First-principles data

We ran r2SCAN on a neutral Se-site vacancy in PScSeZr (R3m) (relative to the pure elements, supercell of 52 atoms) and found that its defect formation energy is 4.25 eV. We ran r2SCAN+rVV10 on neutral Mn on the Pd site (site 3 of 5) in GaMnPd<sub>14</sub> (P4/mmm) (relative to the pure elements, supercell of 32 atoms) (remark: doubtful: it includes the strain energy of another functional's geometry) and found that its defect formation energy is -1.31 eV. When a neutral Nb-on-Ta antisite (site 2 of 2) in Ta2Nb3VC3 (P3m1) (36-atom cell, from the pure elements) is calculated with PET-MAD-S 1.6 (machine-learned potential), the defect formation energy is 0.20 eV. When a neutral Zn vacancy (site 1 of 2) in Ru4Zn2GaGe (P4/mmm) (32-atom cell, from the pure elements) is calculated with HSE06 (remark: doubtful: it includes the strain energy of another functional's geometry), the defect formation energy is 2.48 eV. We ran HSE06 on a neutral S-site vacancy (2-fold site) in Ge<sub>2</sub>S<sub>2</sub>Te (Cc) (relative to the pure elements, supercell of 30 atoms) and found that its defect formation energy is 1.25 eV. When a neutral Ca-site vacancy in Ca<sub>4</sub>GaSb (P4/mmm) (relative to the pure elements, supercell of 24 atoms) is calculated with HSE06 (remark: doubtful: it includes the strain energy of another functional's geometry), the defect formation energy is 1.83 eV. When a neutral native Se interstitial in Cd<sub>6</sub>S<sub>2</sub>Se<sub>3</sub>Te (P3m1) (relative to the pure elements, supercell of 48 atoms) is calculated with r2SCAN, the defect formation energy is 1.52 eV. When a neutral Ta-site vacancy (next to 1 Au, 3 Ta and 12 V) in AuTa<sub>3</sub>V<sub>8</sub> (P3m1) (relative to the pure elements, supercell of 36 atoms) is calculated with OFR2 (remark: doubtful: it includes the strain energy of another functional's geometry), the defect formation energy is 5.13 eV. When a neutral native Ga interstitial in Ga<sub>4</sub>La<sub>2</sub>PtZn<sub>3</sub> (P-4m2) (relative to the pure elements, supercell of 30 atoms) is calculated with r2SCAN+D3(BJ)-ATM, the defect formation energy is 1.47 eV. We ran MACE-MPA-0 (machine-learned potential) on a neutral S-site vacancy (site 2 of 4) in LiMoS<sub>2</sub> (P-1) (relative to the pure elements, supercell of 32 atoms) and found that its defect formation energy is 3.09 eV. When a neutral Te-site vacancy in NPuTe (P4/nmm) (relative to the pure elements, supercell of 24 atoms) is calculated with SevenNet-l3i5 (machine-learned potential) (remark: doubtful: it includes the strain energy of another functional's geometry), the defect formation energy is 1.22 eV. We ran r2SCAN+rVV10 on neutral Ti on the Al site (next to 10 Al and 2 Ti) in Al<sub>7</sub>Ti (Fm-3m) (32-atom supercell, Ti-rich conditions) (remark: doubtful: it includes the strain energy of another functional's geometry) and found that its defect formation energy is -1.09 eV.